DFT results

With r²SCAN, we obtain for Ca4 In2 Mg3 [No. 164] an ε2 at 0.5 eV excluding the intraband (Drude) term of 59, an ε2 at 0.75 eV excluding the intraband (Drude) term of 50, an ε2 at 1 eV excluding the intraband (Drude) term of 38, an ε2 at 1.25 eV excluding the intraband (Drude) term of 27, an ε2 at 1.5 eV excluding the intraband (Drude) term of 20 and an ε2 at 2 eV excluding the intraband (Drude) term of 13.